Calculations on C11H18Cl2N4OZn [P-1] with r²SCAN+rVV10 yield a mean atomic volume of 9.5 Å³/atom.
With r²SCAN+rVV10, we obtain for C2H10N2OS3W [P21/c] an average Bader volume per N atom of 12.7 Å^3, an average Bader volume per H atom of 4.0 Å^3, an average Bader volume per W atom of 14.3 Å^3, an average Bader volume per C atom of 8.0 Å^3, an average Bader volume per O atom of 17.8 Å^3 and an average Bader volume per S atom of 33.8 Å^3.
Calculations on Na2PaPuTe4 [P2/m] with r²SCAN+rVV10 yield a Pa-site μ_spin magnitude (incl. SOC) of 1.25 Bohr magnetons, a Pu-site μ_spin magnitude (incl. SOC) of 5.02 Bohr magnetons and a total spin moment (SOC included) of 6.77 μB per formula unit.
With r²SCAN, we obtain for B2 LiMg [Pm-3m] an imaginary part of the interband dielectric function at 3 eV of 5.6 and an imaginary part of the interband dielectric function at 5 eV of 0.85.
With r²SCAN, we obtain for YSc2GaO [P4/mmm] a hyperbolic bandwidth of 0.00 eV and an absorptive part ε_2 of the interband dielectric function averaged from 800 to 2500 nm of 15.
Calculations on NaSb(SO4)2 [C2/m] with r²SCAN yield an occupation n_5s per Sb atom of 1.9, an antimony 5s band centre (filled states only, valence band top at zero) of -6.29 eV, an occupation n_5p per Sb atom of 1.2, an antimony 5p band centre (filled states only, valence band top at zero) of -6.14 eV, an occupation n_3p per S atom of 1.2 and a sulfur 3p band centre (filled states only, valence band top at zero) of -6.87 eV.
With r²SCAN, we obtain for SrRhAsF [P4/nmm] an imaginary part of the interband dielectric function at 3 eV of 7.2 and an imaginary part of the interband dielectric function at 5 eV of 3.9.
With HSE06, we obtain for CuTi(PO4)2 [P21/m] a magnitude of the largest Cu magnetic moment within atomic spheres of 0.77 Bohr magnetons.
With r²SCAN, we obtain for the barium nickel antimonide BaNi5Sb3 [Cmcm] a R(450 nm) of 35 %, a R(550 nm) of 52 %, a R(633 nm) of 57 % and a R(650 nm) of 57 %.
With r²SCAN shifted to the HSE06 gap, we obtain for the magnesium scandium tin oxide MgSc2SnO6 [R3] a n_o(589 nm) of 1.98 and a RI at 589 nm (along c) of 1.93.
Calculations on C16H12MnN8 [C2/c] with HSE06 yield a calculated smallest direct band-gap energy E_g,dir of 3.82 eV.
With r²SCAN, we obtain for Y4GeAs2S [P2/m] a C11 of 150 GPa, a C12 of 41.8 GPa, a C13 of 49.7 GPa, a C22 of 141 GPa, a C23 of 53.6 GPa and a C33 of 135 GPa.